DFT results

pristine Si(001)(2×1), band of the Sn-B stretch of BH2 bonded to Si and Sn (one mode per cell) at the reacting site after the step BH3(g) → BH2* + H* (at the two atoms of one dimer (bare Si and bare Sn)), 2.4 nm² supercell
functional: rev-vdW-DF2
remark: the product may have lower forms
mean length of the stretching bonds: 2.223 Å

Ru(0001), with a quarter layer of O in hcp hollows (2×2), band of the antisymmetric C-H stretch of CH3 bonded to N (the lower in wavenumber of 2 such; 2 modes per cell) at the reacting site after the step SiMe3(NMe2) → SiMe3* + NMe2*, 1.0 nm² supercell
functional: rev-vdW-DF2
remark: the product may have lower forms
mean length of the stretching bonds: 1.106 Å

SiO2(101) (α-cristobalite, 4.9 single silanols/nm²), band of the antisymmetric Mo-Cl stretch of Cl bonded to Mo (one mode per cell) at the reacting site after the step O-MoCl4* + AlEt3 → O-MoEtCl3* + AlEt2Cl (earlier: MoCl5 binds at O-H and loses Cl as HCl), 1.6 nm² supercell
functional: DFT (PBEsol)
remark: another conformer than in r2SCAN+rVV10; the product may have lower forms
mean length of the stretching bonds: 2.278 Å

clean monoclinic HfO2(-111) surface, band of the Hf-F stretch of F bonded to Hf and Mo (mixed with the Hf-F stretch of F bonded to two Hf; the 3rd highest in wavenumber of 3 such; one mode per cell) at the reacting site after the step MoF6 → MoF5* + F*, 1.3 nm² supercell
functional: DFT (PBEsol)
remark: other bonds also changed, which the equation doesn't show; the product may have lower forms
mean length of the stretching bonds: 2.083 Å

β-Si3N4(0001) covered with NH2 (6.0 nm⁻²) and NH (6.0 nm⁻²), band of the antisymmetric Si-N stretch of N bonded to Hf and three Si (mixed with the Si-N stretch of NH bonded to Hf and Si; the lower in wavenumber of 2 such; one mode per cell) at the reacting site after the step N-Hf(NH2)(NMe2)2* + NH3 → N-Hf(NH2)2(NMe2)* + HNMe2 (earlier: Hf(NMe2)4 binds at N-H and loses NMe2 as HNMe2, then NH3 replaces the grafted group's NMe2 with NH2, releasing HNMe2), 1.5 nm² supercell
functional: r2SCAN+rVV10
remark: the product may have lower forms
mean length of the stretching bonds: 1.759 Å
Cartesian force constant between the bond's two atoms (along the bond): 13.9 eV/Å²
share of the named motion in the band: 42 %

bare Mo(110), band of the O-H stretch of OH bonded to three Mo (one mode per cell) at the reacting site after the step H2O → OH* + H* (H2O dissociates at a bond to H), 1.1 nm² cell
functional: DFT (PBEsol)
remark: the product may have lower forms
mean length of the stretching bonds: 0.975 Å

bare Rh(111), band of the C-C stretch of CH3 bonded to C (one mode per cell) at the reacting site before the step Et* + H* → C2H6 (earlier: C2H6 dissociates at a bond to H), 1.0 nm² cell
functional: DFT (PBEsol)
mean length of the stretching bonds: 1.511 Å